Simulation summary

Crystal & Case & Theory & Remark & Result & observed \\
\hline
NbRh3 on InP(110) & - & r²SCAN with HSE06 band edges & this method failed its lab check & Φ$_{Bn}$ 0.52 eV; Φ$_{Bp}$ 0.81 eV & - \\
Mo$_2$N (001) (I4$_1$/amd) contact on In$_4$Se$_3$ (010) (Pnnm) & - & r²SCAN+rVV10 with HSE06 band edges & this method failed a lab check: a barrier's change between two metals on one substrate & Φ$_{Bn}$ -0.08 eV; Φ$_{Bp}$ 0.70 eV & - \\
NbPt2 on β-Ga2O3(001) & - & r²SCAN with HSE06 band edges & this method failed its lab check & Φ$_{Bn}$ 0.72 eV; Φ$_{Bp}$ 3.47 eV & - \\
Ti$_2$Pd$_3$/O-terminated diamond (111) stack & - & r²SCAN with HSE06 band edges & this method failed its lab check & Φ$_{Bn}$ 3.07 eV; Φ$_{Bp}$ 2.23 eV & - \\
W/6H-SiC (0001) stack & - & r²SCAN with HSE06 band edges & this method failed its lab check & Φ$_{Bn}$ 1.12 eV; Φ$_{Bp}$ 1.79 eV & W on SiC (6H): Schottky barrier for electrons 0.84 eV (445 K, n-type), Schottky barrier for holes 1.67 eV (473 K, p-type) \\
YAg/GaN (0001) stack & - & r²SCAN with HSE06 band edges & this method failed its lab check & Φ$_{Bn}$ 0.59 eV; Φ$_{Bp}$ 2.56 eV & - \\
Y/GaSb (110) stack & - & r²SCAN with HSE06 band edges & this method failed a lab check: a barrier's change between two contacts on one III–V crystal; this method failed a lab check: a barrier's change between two nitrides or other such compounds on Si or Ge & Φ$_{Bn}$ 0.22 eV; Φ$_{Bp}$ 0.32 eV & - \\
film of Hf$_{0.7}$Y$_{0.3}$O$_{1.35}$N$_{0.34}$ on GaN & - & r²SCAN with hybrid band edges & a learned potential made the glass; this method failed a lab check: barrier for electrons & conduction-edge offset (Hf$_{0.7}$Y$_{0.3}$O$_{1.35}$N$_{0.34}$ minus GaN) 1.152 eV & - \\
ScAl$_3$/BAs (001) stack & - & r²SCAN with HSE06 band edges & this method failed its lab check & Φ$_{Bn}$ 0.97 eV; Φ$_{Bp}$ 0.79 eV & - \\
WC (10-10) (P-6m2) contact on InGaAs$_2$ (112) (P-4m2) [zincblende (110)] & - & r²SCAN+rVV10 with HSE06 band edges & this method failed a lab check: a barrier's change between two metals on one substrate & Φ$_{Bn}$ -0.21 eV; Φ$_{Bp}$ 0.77 eV & - \\
Mo (110)/ML antimonene & - & r²SCAN+rVV10 with HSE06 band edges & this method failed a lab check: a barrier's change between two contacts, against spectra & Φ$_{Bn}$ 0.834 eV; Φ$_{Bp}$ 0.635 eV & - \\
ScNiGa2 on ZnSe(001) & - & r²SCAN with HSE06 band edges & this method failed its lab check & Φ$_{Bn}$ 0.64 eV; Φ$_{Bp}$ 1.65 eV & - \\
YNi on 4H-SiC(000-1) & - & r²SCAN with HSE06 band edges & this method failed its lab check & Φ$_{Bn}$ 1.70 eV; Φ$_{Bp}$ 1.43 eV & - \\
interstitial F at the CoSi$_2$(001)/Si$_{0.5}$Ge$_{0.5}$(001) interface & 1.62×10¹⁴ per cm² & HSE06 hybrid DFT & another sort of site lies lower; a lone dopant may differ; an idealized interface; the same calculation in r2SCAN failed its lab check & electron SBH 0.46 eV; p-type Schottky barrier height 0.47 eV & - \\
TiN(111)/4H-SiC(0001) interface with Al substituted for Si & 3.05×10¹⁴ per cm² & r2SCAN meta-GGA & the Fermi level reaches a band edge; the cell has a built-in field; an idealized interface; this method failed its lab check on Si and Ge & electron SBH 2.63 eV; p-type Schottky barrier height -0.03 eV & - \\
Pm-3m LaMg(100) on P42/mnm MgF2(110) & - & r²SCAN+rVV10 with HSE06 band edges & this method failed a lab check: a barrier's change between two metals on one substrate & Φ$_{Bn}$ 1.76 eV; Φ$_{Bp}$ 7.87 eV & - \\